{"compound": "InPS4", "space_group": "P-1", "method": "r2SCAN+rVV10", "me* [mₑ]": 1.20}
{"compound": "Mo9O25", "space_group": "Pc", "method": "r2SCAN+U", "me* [mₑ]": 1.90}
{"compound": "Nb2Sb2S7", "space_group": "Imm2", "method": "r2SCAN+rVV10", "me* [mₑ]": 0.77}
{"compound": "SrCa2Ti2O7", "space_group": "I4/mmm", "method": "r2SCAN", "me* [mₑ]": 0.66}
{"compound": "MnAlPa2O8", "space_group": "C2/m", "method": "r2SCAN", "me* [mₑ]": 2.50}
{"compound": "Lu(OH)Se", "space_group": "P2_1/m", "method": "r2SCAN", "me* [mₑ]": 1.00}
{"compound": "ZnO", "space_group": "Pnma", "method": "r2SCAN", "me* [mₑ]": 0.22, "measured": "ZnO (wurtzite, P63mc): electron mass = 0.24 m_e"}
{"compound": "KNaZnP2O7", "space_group": "P2_1/c", "method": "r2SCAN", "me* [mₑ]": 0.53}
{"compound": "C10H12Cl2CuN4O2", "space_group": "P-1", "method": "r2SCAN+rVV10", "me* [mₑ]": 15.00}
{"compound": "FrLuSe2", "space_group": "R-3m", "method": "r2SCAN+rVV10", "me* [mₑ]": 0.42}
{"compound": "Ba3BiAs", "space_group": "P2_1/c", "method": "r2SCAN+rVV10", "me* [mₑ]": 0.27}
{"compound": "NaNpO(PO4)", "space_group": "C2/c", "method": "r2SCAN", "me* [mₑ]": 4.40}